formula, space group, method, enthalpy of formation [eV per atom], experimental value
Sc3CuZn3Si2, "P-62m, hexagonal", r2SCAN-L, -0.57, -
In2S3, "Cc, monoclinic", HSE06 hybrid DFT, -0.65, In2S3 (I41/amd): formation enthalpy -355.8 kJ/mol (298 K)